Compound  Symmetry  System  Theory  Remark  Result
hexagonal TaVGe  P-62m  -  HSE12s  -  net moment 0.46 μB per atom
Cd2ZnS2Te  P3m1  -  DFT (PBEsol)  -  volume 25.7 Å³ per atom
trigonal CaLaPtCu  P3m1  -  HSE03+SOC  -  calculated band gap 0.00 eV
rhombohedral GaAl2B2N5  R3m  -  r2SCAN meta-GGA  without LO-TO splitting  top optical phonon 1190 cm⁻¹
rhombohedral Pb4HgSSe4  R3m  -  HSE06 hybrid DFT  -  calculated band gap 1.22 eV
rhombohedral Ca2LaNbO6  R3  +2% biaxial strain parallel to (0001), zero out-of-plane strain  r2SCANh  -  calculated smallest direct gap 5.094 eV
tetragonal BaSrWMoO8  I-4  -  vdW-DF-cx+U  -  calculated band gap 4.22 eV
monoclinic ScInS3  P21/m  cell parameters taken from ScInSe3  r2SCAN meta-GGA  -  lowest optical phonon at the zone centre (negative if imaginary) 37.84 cm⁻¹; mean electronic relative permittivity 5.095; long-wavelength refractive index (mean over directions) 2.257
monoclinic Tl2PdHgCl6  C2/m  -  HSE06 hybrid DFT  -  calculated band gap 2.83 eV
Sr2AsCl  R-3m  -  AM05  -  energy of formation -1.83 eV per atom
tetragonal YRu2Sb2  I4/mmm  -  PET-OMat-S (machine-learned potential)  -  volume 21.3 Å³ per atom
tetragonal Gd3ZrO  P-4m2  -  DFT (PBEsol)  -  lattice constant a 4.798 Å; lattice constant c 4.792 Å; density 8.717 g/cm³; mean distance to the nearest neighbour 2.595 Å; shortest distance from O to its first shell of neighbours 2.396 Å; longest distance from O to its first shell of neighbours 2.399 Å
SnGe3Si6  Imm2  -1.5% biaxial strain in the (100) plane  r2SCAN meta-GGA  -  longest distance from Ge to its first shell of neighbours 2.564 Å; strain normal to the (100) plane 0.753 %
monoclinic RbNaI2O6  Pm  -  HSE06 hybrid DFT  without LO-TO splitting  top optical phonon 839 cm⁻¹
Au5Ni  P4/mmm  -  EAM (force field)  -  volume 16.0 Å³ per atom
tetragonal ScCu2O4  I41/a  -  HISS  -  volume 9.8 Å³ per atom